[r2SCAN+rVV10] 7-cation-layer free-standing (0001) slab of hexagonal wurtzite AlN (P63mc), 2×2 supercell, 3 × (OH⁻ on the +P face, H⁺ on the −P face), 1 Sc_Al per 33 Å² cell in the outermost −P cation layer (remark: not checked against measurements): mean effective coordination number of Sc = 3.9, mean bond length of Sc = 2.012 Å, mean Bader charge of Sc = 1.86 e, mean change in the bond vectors far from the dopants = 0.00 Å